{"formula": "amorphous InGaZnO4 of low density (5.24 g/cm³)", "case": "O vacancy holding one H (charge 0; as H on metal; the missing O was bonded to 1 In, 1 Ga and 1 Zn; nearest metals Ga at 1.9 Å, Zn at 2.3 Å, In at 2.3 Å, Zn at 2.7 Å and In at 3.2 Å)", "xc": "HSE06 on r2SCAN geometries", "remark": "not checked against measurements; a learned potential made the glass; it may ionize in a larger cell; this form is never the stable one in HSE06", "standard deviation of the whole ESR pattern from In, Ga and H hyperfine splittings [mT]": 741.8, "standard deviation of the whole ESR pattern from In, Ga and H hyperfine splittings (without the nucleus that adds most) [mT]": 10.8, "participation ratio of the spin (as a share of a cell of about 170 atoms)": 0.021}